compound & symmetry & case & functional & result \\
\hline
AgCo & Amm2, No. 38 & - & SCAN & average DOS within approximately ±0.4 eV of the Fermi level 0.590 states/eV per atom; degree of spin polarisation around E$_{F}$ -52.98 %; max. atomic spin moment m$_{s}$ 1.987 μB \\
ZnSn$_{2}$CaO$_{4}$ & I4mm, No. 107 & (001) biaxial strain, ε = +2% & vdW-DF-C09 & calculated smallest direct gap 1.658 eV \\
Al$_{2}$In$_{4}$P$_{3}$As$_{3}$ & Pmm2, No. 25 & (001) biaxial strain, ε = -2% & PBE & elastic strain energy 5.894 meV atom⁻¹; mean in-plane stress σ$_{∥}$ (positive = tensile) -1.879 GPa \\
Ti$_{4}$CN$_{3}$ & Cmmm, No. 65 & (100) biaxial strain, ε = +1% & SevenNet-l3i5 (machine-learned potential) & mean atomic volume 9.9 A^3/atom \\